hexagonal Mn3Ni3AsP2 [P-6, No. 174], Al substitutional on Ni (Al_Ni), substitution level 1/9 by PBE (remark: not the ground state) -> substitution energy E_sub 1.44 eV
trigonal NbWS3Se [P3m1, No. 156], Mo substitutional on Nb (Mo_Nb), substitution level 1/4 by PBE+D3(BJ) -> substitution energy E_sub 0.36 eV